Simulation summary

| Formula | Space group | Case | Theory | Result |
|---|---|---|---|---|
| Al5P2As2Sb | Cm | (010) surface, 8.0 Å film | PBEsol | ionization energy 5.4 eV |
| TiNbCAs | P-3m1 | (11-20) surface, 4.9 Å film | r²SCAN | mean distance to the nearest neighbour 2.220 Å; distance between the film's outermost nuclei 3.934 Å; shortest distance between two atoms 2.052 Å |
| TaIr | Pmma, no. 51 | - | PBEsol | formation energy -0.6 eV per atom |
| Na2H4AlO4Cl | P4/nmm, no. 129 | neutral Na-on-Al antisite (Na_Al), 48-atom supercell | r²SCAN | computed widest gap near the Fermi level 4.649 eV; computed gap between filled and empty levels 0.000 eV |